1. SiHCl* → SiCl* + H* on the Mo/Si-terminated (110) surface of tetragonal MoSi2: rev-vdW-DF2 (remark: this method missed its lab check; the path may rise further; the barrier may be far too high, as the path may not begin at the reactant's lowest pose; only an estimate, as no saddle converged) activation energy from the adsorbed reactant 0.51 eV
2. bare α-Al2O3(0001), reaction Al* + 3 HCl(g) + NH3(g) → Al vacancy holding 3 H + AlCl3(NH3)(g) at a top Al atom (originally bonded to 3 O), 1.37 nm² cell: HSE06-D3(BJ)//r2SCAN+rVV10 (remark: not checked against measurements) overall reaction energy, normalized per atom removed -2.90 eV
3. the reaction MoO2F* → MoOF* + O* on Mo(321): r2SCAN+rVV10//rev-vdW-DF2 (remark: this method puts whole depositions too far uphill) reaction energy at infinite separation of the adsorbed species -0.45 eV
4. clean rutile TiO2(110) surface, reaction Ti* + 2 BBr3(g) → [2 B in Ti's place, with 2 Br adsorbed]* + TiBr4(g) at a top Ti atom (originally bonded to 5 O), 1.15 nm^2 surface supercell: RPBE//r2SCAN+rVV10 (remark: not checked against measurements; sensitive to the slab's thickness) conversion energy ΔE_conv -2.45 eV
5. m-phase ZrO2 (P21/c) containing lutetium at 12.5% and niobium at 12.5% of all cations, zero stress, one Zr24Lu4Nb4O64 special quasirandom structure (SQS): r2SCAN+rVV10 (remark: not checked against measurements) Hill-averaged bulk modulus 154 GPa, Hill shear modulus, G_H 89 GPa
6. single Cu adatom on a (1×1) Ni bilayer on Cu(111): PBEsol (remark: the added element's arrangement is assumed) d_TS(ad–Ni), shortest, lowest-barrier hop 2.27 Å, z_TS − z_top(clean) for the lowest-barrier hop 1.76 Å, Bader charge in the transition state (TS) of the easiest hop 0.07 e, magnitude of the adatom's Hirshfeld magnetic moment (spin only) at the easiest hop's transition state 0.02 Bohr magnetons
7. Ru (space group P63/mmc), free-standing 0.7 nm thick (10-10) film, 6 atomic layers, both faces Ru-terminated and cut 0.78 Å above the next layer, with 8.7 O atoms/nm² adsorbed in an ordered layer on the top face: r2SCAN (remark: magnetic here, unlike the bulk, perhaps spuriously; functionals differ widely on its moments) maximum atomic magnetic moment 0.54 Bohr magnetons, lowest signed atom-resolved magnetic moment (positive along the largest moment) -0.02 Bohr magnetons, signed sum of atomic magnetic moments in the 7-atom cell 0.79 Bohr magnetons
8. cubic BAs (space group F-43m), Y on B's site, neutral, Y relaxed off the site, like an interstitial beside a vacancy: HSE06 (partly with r2SCAN force constants) + T-matrix and Boltzmann transport (remark: the same calculation in r2SCAN missed its lab check; rough, as it's largely extrapolated to long waves; from a small supercell, whose images affect the defect strongly) phonon thermal conductivity at 300 K and a defect density of 1 × 10²¹ cm⁻³ 32.7 W/(m K)
9. surface reaction IrCl3(ads) + AlH2(ads) → AlH2Cl(ads) + IrCl2(ads) on Ir(111): harmonic transition-state theory on r2SCAN+rVV10//rev-vdW-DF2 (remark: the same calculation in rev-vdW-DF2 missed its lab check on barriers; a bond is so stretched that an adsorbate may be little more than its pieces; no saddle, as the path falls straight to the products) common logarithm of the rate constant of the forward reaction in s⁻¹ per site, at 200 °C and unit coverages 9.6, common logarithm of the rate constant of the forward reaction in s⁻¹ per site, at 300 °C and unit coverages 10.2, common logarithm of the rate constant of the forward reaction in s⁻¹ per site, at 400 °C and unit coverages 10.6, log10 of the reverse reaction rate per site in s⁻¹ at unit coverages and 300 °C -3.8
10. amorphous SiO2 of low density, reaction Si-O + HF → Si-F + H-O of one molecule with one Si-O bond, at the bond with the lowest transition state found: rev-vdW-DF2 on r2SCAN+rVV10 geometries (remark: barely checked against measurements; the glass is a bond-switching model; probably about 0.2 eV too low, to judge by coupled cluster on molecules; the attacked bond doesn't fully break) transition-state energy above the molecule's lowest state beside the bond 0.70 eV
11. a-In–Ga–Zn–O with cation ratio In:Ga:Zn = 1:2:1, O atom (bonded to 2 In and 1 Ga; 3.18 Å from the defect) at an O vacancy (charge +2; the missing O was bonded to 3 In; nearest metals In at 2.3 Å, In at 2.5 Å, In at 2.7 Å, Ga at 3.3 Å and Ga at 3.9 Å): r2SCAN (remark: such values missed their lab check; a learned potential made the glass) ¹⁷O quadrupole coupling C_Q (eQV_zz/h) 5.35 MHz, η_Q 0.49
12. Mg impurity at the coincidence interface of (111)-oriented Cu and (0001)-oriented Ru, one solute atom per 0.72 nm², with Ru strained -2.7% and -2.7% to fit a 13:12 surface-cell match at 16.1° rotation: r2SCAN (remark: not checked against measurements; an idealized interface, with no sites tried inside the Ru; the conductor would break within itself first) E_seg^FS, solute from a bulk substitutional site in Cu to the Cu fracture surface (negative = binding) -0.59 eV
13. perovskite BaSnO3, stress-free, space group Pm-3m, pseudocubic axes a ≤ b ≤ c, single domain at 0 K and fixed strain: r2SCAN+rVV10 with its own Born charges and ε∞ static ε_r (E ∥ a) 18.0, static permittivity in the b direction 18.0, c-axis static dielectric constant 18.1
14. AlN(10-10), with one F on each top Al and one H on each top N, 0.93 nm^2 surface supercell: HSE06//r2SCAN+rVV10 valence band maximum of the slab's upper half relative to vacuum -9.17 eV, LUMO energy of the top half of the slab with respect to the vacuum level -3.14 eV
15. the reaction RhF* → Rh* + F* on Rh(111) precovered with 15.9 Si per nm², 1.01 nm² cell: RPBE//rev-vdW-DF2 activation energy from the adsorbed reactant 0.27 eV, reverse activation barrier from the separately adsorbed products 0.85 eV, change in apparent activation energy relative to the clean surface, both measured from the gas phase -2.19 eV
16. Ga-O bond breaking by OH⁻(aq) in Ga2O3 modeled as a Ga(OH)F(H2O)-OGa(OH)2(H2O) cluster, explicit solvation by 3 extra waters, 1 molar etchant, hydrolytic mechanism: r2SCAN-D4/SMD//B3LYP-D4 (remark: this method missed its lab check; the metal has fewer neighbors than in many solids, so may react far more easily than its film; the metal may hold too few waters; ωB97M-V's barriers on metals are below measured ones; forms with a further bridge, which can be much lower, were left out) Gibbs free energy of activation ΔG‡ at 25 °C for the greatest climb from the reactants or any previously reached minimum 20.6 kJ mol⁻¹, log₁₀(k_TST/s⁻¹) per bond (25 °C, [etchant] = 1 M) 9.2
17. diamond cubic Si (space group Fd-3m), interstitial C next to interstitial N, charge -1, Cs symmetry, local vibrational mode: the 3rd highest of 6: r2SCAN kinetic energy distribution (KED) fraction for the C atom in the defect 0.70, fraction of the mode's kinetic energy on a Si atom 1.77 Å from the defect's N atom 0.19, fraction of the mode's kinetic energy on a Si atom 1.74 Å from the defect's N atom 0.09, angle of the mode eigenvector to a ⟨100⟩ axis at the defect's carbon atom 21 °
18. gaseous Al(nPr)Cl, name: chloro(propyl)aluminium: ωB97M-V without VV10//ωB97X-D3(BJ) (remark: not checked against measurements) mean static electronic polarizability volume α′ 13.2 Å3
19. a-HfO2 with a surface OH coverage of 6.7 per nm², dichlorobis(cyclopentadienyl)hafnium adsorbed on a full inhibitor layer of (dimethylamino)trimethylsilane (bound by SiMe3(NMe2) + H* → SiC3H9* + C2H7N; 2.5 per nm²), simulation cell cross-section 1.19 nm²: r2SCAN+rVV10 (remark: not checked against measurements; one patch of a glass that a learned potential made) ΔE_ads for the molecularly adsorbed state (negative = stable) -0.79 eV
20. tetragonal LaIr2Ge2 (space group P4/nmm), r²SCAN geometry: r2SCAN (ρ₀λ)_a, constant mean free path 12.1 ×10⁻¹⁶ Ω m², resistivity–mean free path product for transport along c, constant-λ approximation 45.9 ×10⁻¹⁶ Ω m², ρλ product (constant mean free path, from the direction-averaged conductivity) 16.1 ×10⁻¹⁶ Ω m²
21. w-Al0.67Sc0.33N with 18.8% Si and 6.25% compensating vacancies on the cation sublattice, zero stress, one Al20Sc16Si9N48 special quasirandom structure (SQS): r2SCAN (remark: the same calculation in r2SCAN+rVV10 missed its lab check) in-plane optical dielectric constant (perpendicular to c) 5.05, ε_∞ parallel to c 5.21
22. gaseous Zn(nBu), name: butylzinc: PBE0-D3(BJ)//ωB97X-D3(BJ) (remark: not checked against measurements) vertical ionization energy 6.93 eV, adiabatic ionization potential 6.74 eV, electron affinity (vertical) 0.61 eV, adiabatic electron affinity 0.72 eV, vertical photodetachment energy of the anion 0.78 eV
23. gas-phase reaction Si(NEt2)(OMe)3 → SiH(OMe)3 + EtN=CHMe: r2SCAN-D4//PBE0-D3(BJ) (remark: not checked against measurements) ΔH‡_298K for a single step 282.2 kJ mol⁻¹
24. gas-phase dissociation Mo(PhEt)(CO)3 → Mo(CO)3 + PhEt, PhEt: ethylbenzene: B2GP-PLYP-D3(BJ)//ωB97X-D3(BJ) (remark: not checked against measurements) bond cleavage energy at 0 K 3.03 eV
25. zinc blende indium(III) phosphide, Ti_In center: DD-RSH-CAM r_min(Ti–P), charge state q = +1 2.40 Å, Ti dopant offset from the lattice site at q = +1 0.06 Å, r_min(Ti–P), charge state q = 0 2.47 Å, Ti dopant offset from the lattice site at q = 0 0.07 Å
26. a-In–Ga–Zn–O with cation ratio In:Ga:Zn = 1:1:4, O atom (bonded to 2 In and 2 Zn; 2.98 Å from the defect) at interstitial H (charge +1; as a hydroxyl; nearest metals Zn at 2.3 Å, Ga at 2.5 Å, Zn at 2.5 Å, In at 2.6 Å and Zn at 2.9 Å): r2SCAN (remark: such values missed their lab check; a learned potential made the glass; includes a lasting rearrangement of the glass; the sign means little, as η is near 1) ¹⁷O quadrupole coupling C_Q (eQV_zz/h) -3.24 MHz, η_Q 0.92
27. gas-phase dissociative ionization e⁻ + InMe3(NH3) → InMe3⁺ + NH3 + 2 e⁻: PBE0-D3(BJ)//ωB97X-D3(BJ) (remark: not checked against measurements) E_th (thermochemical, 0 K) 8.51 eV
28. the reaction WOBr2* → WBr2* + O* on W(110): optB88-vdW//rev-vdW-DF2 (remark: this method puts whole depositions too far uphill) reaction energy at infinite separation of the adsorbed species -0.91 eV
29. gas-phase reaction Cr(CO)5 → Cr(CO)4 + CO: PBE0-D3(BJ) d_reactant(Cr-C), leaving ligand 1.893 Å, total Wiberg-Mayer bond order to the dissociating ligand 0.79, relaxed force constant of the dissociating bond 225 N/m, Bader charge of the leaving ligand in the reactant -0.22 e, electronic dissociation energy to frozen fragments 189 kJ mol⁻¹
30. reaction WO2Cl2(g) + SiH4(g) → WO2(SiH3)Cl(g) + HCl(g): PW6B95-D3(BJ)//ωB97X-D3(BJ) (remark: not checked against measurements) ΔH_rxn at 298 K 114.9 kJ mol⁻¹
31. rupture of the silicon–carbon bond of the low-k organosilicate model compound Si(CH3)3-CH3 by the HF2⁻ anion in an aqueous medium, adduct-free direct pathway, 1 M etchant, 3 added explicit waters: ωB97M-V/SMD//B3LYP-D4 (remark: this method missed its lab check; B3LYP-D4 and ωB97M-V disagree, so the saddle may be misplaced) Gibbs free energy of activation ΔG‡ at 25 °C for the greatest climb from the reactants or any previously reached minimum 171.3 kJ mol⁻¹, log₁₀(k_TST/s⁻¹) per bond (25 °C, [etchant] = 1 M) -17.2, log10 of the dilute-limit bimolecular TST rate constant per bond in M⁻¹ s⁻¹ at 25 °C -17.2
32. gas-phase dissociative electron attachment e⁻ + SiMe2(NEt2) → SiMe(NEt2) + CH3⁻: B2GP-PLYP-D3(BJ)//ωB97X-D3(BJ) (remark: not checked against measurements) E_th (thermochemical, 0 K) 2.06 eV